{"compound": "orthorhombic MnCo", "space_group": "Pmma", "system": "+0.5% (001) biaxial strain", "method": "optB88-vdW", "density of states within about 0.2 eV of the Fermi level [states/eV per atom]": 1.063, "mean Fermi velocity [10⁵ m/s]": 2.685, "energy relative to the unstrained cell [meV/atom]": 0.915, "mean in-plane stress, positive in tension [GPa]": 2.870}
{"compound": "tetragonal Zr5Li", "space_group": "P4/mmm", "method": "DFT-LDA", "density of states within about 0.2 eV of the Fermi level [states/eV per atom]": 1.073}
{"compound": "NiF3", "space_group": "R-3c", "system": "on the lattice of PdF3", "method": "DFT-LDA", "density of states within about 0.2 eV of the Fermi level [states/eV per atom]": 0.688, "largest spin moment on one atom [μB]": 0.790}
{"compound": "permingeatite (Cu3SbSe4)", "method": "DFT (PBEsol)", "density of states within about 0.2 eV of the Fermi level [states/eV per atom]": 0.329}
{"compound": "hexagonal Ti3RhAl3Sn2", "space_group": "P-62m", "system": "lattice fixed to that of Sc3RhAl3Sn2", "method": "r²SCAN+D3(BJ)", "density of states within about 0.2 eV of the Fermi level [states/eV per atom]": 0.600, "spin polarisation near the Fermi level [%]": 44.48, "largest spin moment on one atom [μB]": 0.808}
{"compound": "Al4AsS3", "space_group": "I4/mmm", "system": "+1.2% uniaxial strain along [001]", "method": "TM", "density of states within about 0.2 eV of the Fermi level [states/eV per atom]": 0.330, "energy relative to the unstrained cell [meV/atom]": 0.986, "uniaxial stress, positive in tension [GPa]": 1.515}
{"compound": "cubic LaYAuZn", "space_group": "F-43m", "method": "DFT (PBEsol)", "density of states within about 0.2 eV of the Fermi level [states/eV per atom]": 0.862, "mean Fermi velocity [10⁵ m/s]": 3.957, "shear modulus (Hill average) [GPa]": 23.65, "Young's modulus (Hill average) [GPa]": 63.84, "elastic constant C11 [GPa]": 95.11, "elastic constant C12 [GPa]": 58.55}
{"compound": "trigonal Zr3S2Se4", "space_group": "P-3m1", "system": "lattice fixed to that of Pt3S2Se4", "method": "TM", "density of states within about 0.2 eV of the Fermi level [states/eV per atom]": 0.175}
{"compound": "tetragonal BaMgIn3", "space_group": "I-4m2", "method": "DFT (PBEsol)", "density of states within about 0.2 eV of the Fermi level [states/eV per atom]": 0.326, "Drude plasma energy (mean over directions) [eV]": 3.850, "Drude plasma energy (in the basal plane) [eV]": 4.244, "Drude plasma energy (along c) [eV]": 2.905, "resistivity times mean free path, ρλ (mean over directions) [10⁻¹⁶ Ω m²]": 23.62, "resistivity times mean free path, ρλ (in the basal plane) [10⁻¹⁶ Ω m²]": 20.10}
{"compound": "cubic Sc2AgSn", "space_group": "Fm-3m", "method": "SCAN", "density of states within about 0.2 eV of the Fermi level [states/eV per atom]": 0.967, "mean Fermi velocity [10⁵ m/s]": 2.169}
{"compound": "cubic trichromium silicide", "space_group": "Fm-3m", "method": "DFT (PBEsol)", "density of states within about 0.2 eV of the Fermi level [states/eV per atom]": 0.844, "mean Fermi velocity [10⁵ m/s]": 2.956, "spin polarisation near the Fermi level [%]": -2.39, "largest spin moment on one atom [μB]": 0.647}
{"compound": "rhombohedral HfLi3CuZn", "space_group": "R3m", "method": "DFT-LDA", "density of states within about 0.2 eV of the Fermi level [states/eV per atom]": 0.255}
{"compound": "tetragonal Co2FeZn", "space_group": "P4/mmm", "method": "r2SCAN meta-GGA", "density of states within about 0.2 eV of the Fermi level [states/eV per atom]": 0.478, "mean Fermi velocity [10⁵ m/s]": 4.050, "spin polarisation near the Fermi level [%]": -46.23, "largest spin moment on one atom [μB]": 3.034}
{"compound": "cubic TiVMoCo", "space_group": "F-43m", "method": "M06-SX", "density of states within about 0.2 eV of the Fermi level [states/eV per atom]": 0.161, "mean Fermi velocity [10⁵ m/s]": 3.589}
{"compound": "Sn3Pb2Si3", "space_group": "Amm2", "system": "at 1 GPa", "method": "r²SCAN+rVV10+SOC", "density of states within about 0.2 eV of the Fermi level [states/eV per atom]": 0.096}
{"compound": "monoclinic Zr2TiSe6", "space_group": "C2/m", "method": "DFT-LDA", "density of states within about 0.2 eV of the Fermi level [states/eV per atom]": 0.170}
{"compound": "tetragonal TiIr2Zn", "space_group": "P4/mmm", "method": "SCAN+rVV10", "density of states within about 0.2 eV of the Fermi level [states/eV per atom]": 0.134}
{"compound": "tetragonal BaMgAl3", "space_group": "I-4m2", "method": "MS-PBEl", "density of states within about 0.2 eV of the Fermi level [states/eV per atom]": 0.333}
{"compound": "trigonal SrYAu2Cu2", "space_group": "P-3m1", "method": "HSE06 hybrid DFT", "density of states within about 0.2 eV of the Fermi level [states/eV per atom]": 0.617}
{"compound": "trigonal Zr3WIn2C2", "space_group": "P3m1", "method": "r2SCAN meta-GGA", "density of states within about 0.2 eV of the Fermi level [states/eV per atom]": 0.330}
{"compound": "Ti3WAl2", "space_group": "P4/mmm", "method": "DFT-LDA", "density of states within about 0.2 eV of the Fermi level [states/eV per atom]": 0.683}
{"compound": "Lu2SiSe", "space_group": "R-3m", "method": "r²SCAN-L", "density of states within about 0.2 eV of the Fermi level [states/eV per atom]": 0.162, "mean Fermi velocity [10⁵ m/s]": 5.288}
{"compound": "cubic NbW", "space_group": "Fd-3m", "method": "DFT (PBEsol)", "density of states within about 0.2 eV of the Fermi level [states/eV per atom]": 0.617, "mean Fermi velocity [10⁵ m/s]": 7.684}
{"compound": "monoclinic Ba3LaO4", "space_group": "C2/m", "method": "HISS", "density of states within about 0.2 eV of the Fermi level [states/eV per atom]": 0.210, "shear modulus (Hill average) [GPa]": 46.02, "Young's modulus (Hill average) [GPa]": 117.7, "Poisson's ratio (Hill average)": 0.279, "longitudinal speed of sound in a polycrystal [km/s]": 4.808, "transverse speed of sound in a polycrystal [km/s]": 2.663}